- HfRuIrAl [#216]: MACE-MPA-0 (machine-learned potential) bulk modulus 232 GPa
- K3H2F [#164]: GGA-PBEsol bulk modulus 20 GPa